Computed values

crystal & system & theory & remark & activation barrier in the forward direction [eV] \\
\hline
near-interface C dangling bond with three Si neighbours in SiO$_{2}$ on the polar 4H-SiC surfaces & 0.8 Å into the 4H-SiC from interface 2, the C face, (000-1), of 4H-SiC against SiO2, total charge 0, reaction: C• + H2S → C-SH + H & HSE06 & one path at one site in one model; the bonds that change differ from those named; not checked against measurements & 2.16 \\